Simulation summary

1. orthorhombic Sc4As3Te (space group Cmmm, orthorhombic): r2SCAN density 5.10 g/cc, energy relative to the most stable decomposition products 36 meV/atom, atomisation energy per atom 4.92 eV atom⁻¹, density of states at the Fermi level 0.27 per eV per atom